Relaxed structures from a DFT study of these cases:
- Rh in place of one Si atom in the top plane of the Si-terminated TaSi2(10-12) surface
- Rh in place of one Si atom 0.4 Å below the Si-terminated TaSi2(10-12) surface
- Rh in place of one Si atom 1.9 Å below the Si-terminated TaSi2(10-12) surface
- Rh in place of one Si atom 4.2 Å below the Si-terminated TaSi2(10-12) surface

They can include metastable forms, forms that only their symmetry keeps from distorting, and reference structures, such as a clean host or a free molecule. Many lattices were held, and may come from another functional. Learned potentials proposed many of the starting structures, and made any amorphous part.

A slab (1 Rh, 51 Si and 24 Ta atoms), relaxed in rev-vdW-DF2 with the first 24 atoms held:
76
Lattice="9.6002 0 0 0 10.607 0 0 0 23.9" pbc="T T F"
Si 1.147 6.573 5.538
Si 5.947 6.573 5.538
Si 3.547 10.157 5.5
Si 8.347 10.157 5.5
Si 2.4 2.47 5.988
Si 7.2 2.47 5.988
Si 3.654 5.536 6.361
Si 8.454 5.536 6.361
Ta 1.2 9.047 6.38
Ta 6 9.047 6.38
Ta 0 1.433 6.81
Ta 4.8 1.433 6.81
Ta 1.2 4.425 7.24
Ta 6 4.425 7.24
Si 3.654 7.937 7.259
Si 8.454 7.937 7.259
Si 2.4 0.395 7.632
Si 7.2 0.395 7.632
Si 3.547 3.315 8.12
Si 8.347 3.315 8.12
Si 1.147 6.899 8.082
Si 5.947 6.899 8.082
Si 0 9.819 8.569
Si 4.8 9.819 8.569
Si 1.26 2.264 8.917
Si 6.055 2.265 8.926
Ta 3.587 5.79 8.983
Ta 8.387 5.786 8.974
Ta 2.389 8.767 9.413
Ta 7.191 8.769 9.413
Ta 3.6 1.166 9.824
Ta 8.398 1.162 9.837
Si 1.244 4.665 9.829
Si 6.039 4.675 9.824
Si 4.793 7.749 10.215
Si 9.596 7.749 10.223
Si 1.133 0.046 10.718
Si 5.935 0.049 10.723
Si 3.555 3.651 10.694
Si 8.338 3.654 10.678
Si 7.18 6.578 11.149
Si 2.375 6.579 11.162
Ta 1.226 2.525 11.534
Ta 6.004 2.538 11.548
Si 3.649 9.639 11.551
Si 8.448 9.629 11.565
Ta 4.793 5.57 11.97
Ta 9.596 5.566 11.973
Si 3.665 1.431 12.423
Si 8.434 1.435 12.433
Ta 1.181 8.525 12.436
Ta 5.971 8.51 12.417
Si 2.388 4.517 12.807
Si 7.164 4.518 12.781
Si 1.186 0.376 13.323
Si 3.513 7.416 13.29
Si 8.332 7.419 13.296
Si 5.952 0.369 13.372
Si 9.544 3.379 13.556
Si 4.817 3.255 13.81
Ta 3.569 9.887 14.125
Ta 8.349 9.901 14.143
Si 1.195 6.338 14.332
Si 5.985 6.42 14.307
Ta 2.4 2.314 14.493
Ta 7.227 2.318 14.519
Ta 8.381 5.25 14.913
Ta 3.622 5.258 14.907
Si 6.012 8.906 15.068
Si 1.177 8.953 15.074
Si 4.842 1.295 15.374
Si 0.143 0.988 15.512
Si 5.956 4.349 15.735
Si 3.953 7.679 15.691
Si 8.693 7.68 15.705
Rh 0.344 3.28 15.808

A slab (1 Rh, 51 Si and 24 Ta atoms), relaxed in rev-vdW-DF2 with the first 24 atoms held:
76
Lattice="9.6002 0 0 0 10.607 0 0 0 23.9" pbc="T T F"
Si 1.147 6.573 5.538
Si 5.947 6.573 5.538
Si 3.547 10.157 5.5
Si 8.347 10.157 5.5
Si 2.4 2.47 5.988
Si 7.2 2.47 5.988
Si 3.654 5.536 6.361
Si 8.454 5.536 6.361
Ta 1.2 9.047 6.38
Ta 6 9.047 6.38
Ta 0 1.433 6.81
Ta 4.8 1.433 6.81
Ta 1.2 4.425 7.24
Ta 6 4.425 7.24
Si 3.654 7.937 7.259
Si 8.454 7.937 7.259
Si 2.4 0.395 7.632
Si 7.2 0.395 7.632
Si 3.547 3.315 8.12
Si 8.347 3.315 8.12
Si 1.147 6.899 8.082
Si 5.947 6.899 8.082
Si 0 9.819 8.569
Si 4.8 9.819 8.569
Si 1.255 2.26 8.929
Si 6.054 2.262 8.928
Ta 3.589 5.785 8.98
Ta 8.391 5.786 8.975
Ta 2.39 8.769 9.41
Ta 7.19 8.769 9.416
Ta 3.596 1.16 9.825
Ta 8.395 1.16 9.827
Si 1.241 4.665 9.827
Si 6.046 4.667 9.823
Si 4.788 7.75 10.216
Si 9.591 7.753 10.214
Si 1.133 0.047 10.729
Si 5.935 0.049 10.723
Si 3.559 3.65 10.69
Si 8.356 3.649 10.692
Si 7.187 6.577 11.149
Si 2.381 6.576 11.16
Ta 6.01 2.534 11.545
Ta 1.211 2.53 11.554
Si 3.639 9.634 11.559
Si 8.447 9.642 11.565
Ta 0.005 5.564 11.989
Ta 4.808 5.576 11.958
Si 3.663 1.432 12.418
Si 8.47 1.436 12.426
Ta 1.175 8.523 12.408
Ta 5.97 8.511 12.416
Si 2.398 4.531 12.763
Si 7.171 4.519 12.776
Si 3.51 7.39 13.314
Si 8.339 7.431 13.275
Si 1.149 0.362 13.414
Si 5.97 0.352 13.358
Si 0.004 3.309 13.739
Si 4.81 3.285 13.776
Ta 3.562 9.865 14.132
Ta 8.361 9.885 14.154
Si 1.181 6.314 14.342
Si 5.977 6.43 14.315
Ta 2.402 2.341 14.482
Ta 7.194 2.321 14.481
Ta 3.533 5.192 14.937
Ta 8.399 5.237 14.891
Si 1.202 8.835 15.036
Si 5.991 8.889 15.067
Si 4.824 1.29 15.338
Si 0.043 1.406 15.427
Si 5.961 4.35 15.703
Si 3.944 7.648 15.736
Si 8.568 7.678 15.682
Rh 1.108 4.171 15.846

A slab (1 Rh, 51 Si and 24 Ta atoms), relaxed in rev-vdW-DF2 with the first 24 atoms held:
76
Lattice="9.6002 0 0 0 10.607 0 0 0 23.9" pbc="T T F"
Si 1.147 6.573 5.538
Si 5.947 6.573 5.538
Si 3.547 10.157 5.5
Si 8.347 10.157 5.5
Si 2.4 2.47 5.988
Si 7.2 2.47 5.988
Si 3.654 5.536 6.361
Si 8.454 5.536 6.361
Ta 1.2 9.047 6.38
Ta 6 9.047 6.38
Ta 0 1.433 6.81
Ta 4.8 1.433 6.81
Ta 1.2 4.425 7.24
Ta 6 4.425 7.24
Si 3.654 7.937 7.259
Si 8.454 7.937 7.259
Si 2.4 0.395 7.632
Si 7.2 0.395 7.632
Si 3.547 3.315 8.12
Si 8.347 3.315 8.12
Si 1.147 6.899 8.082
Si 5.947 6.899 8.082
Si 0 9.819 8.569
Si 4.8 9.819 8.569
Si 1.253 2.264 8.927
Si 6.052 2.263 8.93
Ta 3.591 5.788 8.975
Ta 8.385 5.788 8.975
Ta 2.392 8.768 9.413
Ta 7.191 8.766 9.412
Ta 3.602 1.166 9.821
Ta 8.397 1.163 9.828
Si 1.249 4.671 9.82
Si 6.041 4.669 9.831
Si 4.796 7.744 10.221
Si 9.592 7.748 10.225
Si 5.941 0.047 10.729
Si 1.138 0.064 10.706
Si 8.341 3.643 10.687
Si 3.551 3.656 10.694
Si 2.39 6.573 11.155
Si 7.193 6.568 11.166
Ta 1.197 2.551 11.544
Ta 6.005 2.533 11.553
Si 3.649 9.646 11.553
Si 8.445 9.646 11.553
Ta 9.592 5.537 11.968
Ta 4.801 5.556 11.994
Si 3.669 1.45 12.421
Si 8.462 1.465 12.433
Ta 1.195 8.535 12.406
Ta 5.976 8.512 12.426
Si 2.389 4.47 12.841
Si 7.191 4.51 12.795
Si 1.148 0.389 13.288
Si 3.527 7.426 13.287
Si 8.335 7.419 13.278
Si 5.958 0.354 13.393
Si 0.03 3.301 13.815
Si 4.826 3.282 13.798
Si 1.298 6.328 14.066
Ta 3.557 9.899 14.134
Ta 8.355 9.897 14.128
Si 6.045 6.399 14.325
Ta 2.404 2.252 14.494
Ta 7.21 2.305 14.499
Ta 3.669 5.278 14.893
Ta 8.391 5.259 14.907
Si 5.934 8.823 15.063
Si 1.141 9.018 15.065
Si 0.14 1.209 15.391
Si 4.83 1.348 15.37
Si 3.465 7.728 15.719
Si 8.506 7.737 15.712
Si 5.991 4.325 15.752
Rh 1.13 6.967 16.23

A slab (1 Rh, 51 Si and 24 Ta atoms), relaxed in rev-vdW-DF2 with the first 24 atoms held:
76
Lattice="9.6002 0 0 0 10.607 0 0 0 23.9" pbc="T T F"
Si 1.147 6.573 5.538
Si 5.947 6.573 5.538
Si 3.547 10.157 5.5
Si 8.347 10.157 5.5
Si 2.4 2.47 5.988
Si 7.2 2.47 5.988
Si 3.654 5.536 6.361
Si 8.454 5.536 6.361
Ta 1.2 9.047 6.38
Ta 6 9.047 6.38
Ta 0 1.433 6.81
Ta 4.8 1.433 6.81
Ta 1.2 4.425 7.24
Ta 6 4.425 7.24
Si 3.654 7.937 7.259
Si 8.454 7.937 7.259
Si 2.4 0.395 7.632
Si 7.2 0.395 7.632
Si 3.547 3.315 8.12
Si 8.347 3.315 8.12
Si 1.147 6.899 8.082
Si 5.947 6.899 8.082
Si 0 9.819 8.569
Si 4.8 9.819 8.569
Si 1.25 2.265 8.935
Si 6.055 2.267 8.927
Ta 3.588 5.79 8.978
Ta 8.387 5.79 8.979
Ta 2.39 8.767 9.412
Ta 7.188 8.768 9.408
Ta 3.594 1.162 9.823
Ta 8.401 1.165 9.828
Si 1.247 4.673 9.824
Si 6.039 4.675 9.83
Si 0.002 7.745 10.234
Si 4.789 7.752 10.221
Si 1.141 0.048 10.716
Si 5.926 0.055 10.713
Si 3.55 3.656 10.694
Si 8.348 3.655 10.692
Si 2.376 6.588 11.153
Si 7.178 6.574 11.156
Ta 6.001 2.544 11.544
Si 8.449 9.635 11.536
Ta 1.201 2.542 11.573
Si 3.645 9.641 11.556
Ta 0.009 5.563 11.958
Ta 4.805 5.567 11.986
Si 3.674 1.444 12.416
Si 8.434 1.443 12.406
Ta 5.986 8.528 12.408
Ta 1.171 8.537 12.459
Si 2.377 4.528 12.787
Si 7.193 4.504 12.796
Si 1.139 0.401 13.308
Si 5.931 0.374 13.321
Si 3.506 7.428 13.3
Si 8.33 7.405 13.272
Si 4.82 3.27 13.809
Si 0.002 3.2 13.87
Ta 3.538 9.904 14.138
Ta 8.311 9.907 14.094
Si 1.197 6.379 14.266
Si 5.991 6.422 14.301
Ta 2.424 2.317 14.456
Ta 7.218 2.27 14.507
Ta 3.614 5.244 14.914
Ta 8.421 5.241 14.923
Si 6.018 8.918 15.062
Si 1.135 9.321 15.197
Si 4.872 1.28 15.357
Rh 0.163 1.057 15.459
Si 8.867 7.708 15.621
Si 1.193 4.322 15.731
Si 5.998 4.344 15.706
Si 3.951 7.685 15.688

A slab (1 Rh, 51 Si and 24 Ta atoms), relaxed in rev-vdW-DF2 with the first 24 atoms held:
76
Lattice="9.6002 0 0 0 10.607 0 0 0 23.9" pbc="T T F"
Si 1.147 6.573 5.538
Si 5.947 6.573 5.538
Si 3.547 10.157 5.5
Si 8.347 10.157 5.5
Si 2.4 2.47 5.988
Si 7.2 2.47 5.988
Si 3.654 5.536 6.361
Si 8.454 5.536 6.361
Ta 1.2 9.047 6.38
Ta 6 9.047 6.38
Ta 0 1.433 6.81
Ta 4.8 1.433 6.81
Ta 1.2 4.425 7.24
Ta 6 4.425 7.24
Si 3.654 7.937 7.259
Si 8.454 7.937 7.259
Si 2.4 0.395 7.632
Si 7.2 0.395 7.632
Si 3.547 3.315 8.12
Si 8.347 3.315 8.12
Si 1.147 6.899 8.082
Si 5.947 6.899 8.082
Si 0 9.819 8.569
Si 4.8 9.819 8.569
Si 1.248 2.259 8.919
Si 6.05 2.265 8.933
Ta 3.593 5.786 8.981
Ta 8.383 5.788 8.973
Ta 2.389 8.768 9.412
Ta 7.186 8.77 9.405
Ta 3.597 1.163 9.826
Ta 8.404 1.165 9.831
Si 1.241 4.667 9.835
Si 6.041 4.675 9.83
Si 9.586 7.744 10.218
Si 4.79 7.751 10.216
Si 1.132 0.046 10.717
Si 5.941 0.059 10.717
Si 3.537 3.655 10.709
Si 8.367 3.654 10.688
Si 2.393 6.56 11.165
Si 7.184 6.576 11.162
Ta 1.222 2.509 11.504
Si 3.653 9.65 11.547
Si 8.446 9.653 11.549
Ta 5.989 2.55 11.553
Ta 0.003 5.585 11.984
Ta 4.812 5.561 11.985
Si 3.658 1.454 12.435
Si 8.472 1.472 12.422
Ta 1.184 8.516 12.403
Ta 5.977 8.521 12.404
Si 2.314 4.513 12.836
Si 7.25 4.481 12.808
Si 1.199 0.351 13.327
Si 5.972 0.366 13.345
Si 3.534 7.418 13.287
Si 8.323 7.42 13.309
Rh 0.056 3.331 13.839
Si 4.807 3.293 13.805
Ta 3.58 9.889 14.125
Ta 8.361 9.899 14.114
Si 5.985 6.449 14.32
Si 1.183 6.46 14.325
Ta 2.41 2.327 14.529
Ta 7.22 2.333 14.482
Ta 3.602 5.255 14.935
Ta 8.387 5.326 14.994
Si 1.226 8.898 15.044
Si 6.012 8.921 15.053
Si 0.092 1.267 15.289
Si 4.849 1.3 15.344
Si 5.986 4.384 15.72
Si 3.946 7.686 15.695
Si 8.687 7.77 15.734
Si 1.151 4.463 15.782

A slab (1 Rh, 51 Si and 24 Ta atoms), relaxed in rev-vdW-DF2 with the first 24 atoms held:
76
Lattice="9.6002 0 0 0 10.607 0 0 0 23.9" pbc="T T F"
Si 1.147 6.573 5.538
Si 5.947 6.573 5.538
Si 3.547 10.157 5.5
Si 8.347 10.157 5.5
Si 2.4 2.47 5.988
Si 7.2 2.47 5.988
Si 3.654 5.536 6.361
Si 8.454 5.536 6.361
Ta 1.2 9.047 6.38
Ta 6 9.047 6.38
Ta 0 1.433 6.81
Ta 4.8 1.433 6.81
Ta 1.2 4.425 7.24
Ta 6 4.425 7.24
Si 3.654 7.937 7.259
Si 8.454 7.937 7.259
Si 2.4 0.395 7.632
Si 7.2 0.395 7.632
Si 3.547 3.315 8.12
Si 8.347 3.315 8.12
Si 1.147 6.899 8.082
Si 5.947 6.899 8.082
Si 0 9.819 8.569
Si 4.8 9.819 8.569
Si 1.26 2.262 8.934
Si 6.044 2.263 8.934
Ta 3.583 5.789 8.973
Ta 8.391 5.791 8.978
Ta 2.384 8.786 9.412
Ta 7.174 8.756 9.369
Ta 3.602 1.167 9.822
Ta 8.39 1.165 9.817
Si 1.231 4.679 9.822
Si 6.047 4.676 9.827
Si 4.785 7.753 10.215
Si 9.55 7.809 10.242
Si 1.047 0.037 10.739
Si 8.345 3.645 10.69
Si 3.546 3.656 10.685
Si 6.03 0.04 10.77
Si 2.373 6.574 11.146
Si 7.168 6.599 11.134
Ta 5.989 2.553 11.546
Si 3.648 9.659 11.543
Ta 1.211 2.54 11.551
Rh 8.427 9.646 11.712
Ta 4.787 5.56 11.978
Ta 9.592 5.557 11.979
Si 3.653 1.445 12.422
Si 8.432 1.403 12.439
Ta 1.22 8.513 12.42
Ta 5.925 8.501 12.435
Si 2.377 4.522 12.782
Si 7.173 4.518 12.779
Si 8.323 7.508 13.186
Si 3.508 7.401 13.302
Si 1.16 0.368 13.357
Si 5.989 0.354 13.369
Si 4.797 3.292 13.791
Si 9.587 3.285 13.769
Ta 3.545 9.875 14.113
Si 1.179 6.443 14.304
Si 5.98 6.448 14.314
Ta 8.345 9.936 14.353
Ta 2.398 2.337 14.481
Ta 7.186 2.343 14.496
Ta 3.589 5.26 14.922
Ta 8.392 5.257 14.898
Si 1.187 8.901 15.061
Si 5.955 8.917 15.087
Si 0.07 1.329 15.34
Si 4.846 1.283 15.321
Si 8.589 7.681 15.62
Si 1.167 4.355 15.686
Si 5.96 4.366 15.7
Si 3.884 7.697 15.71
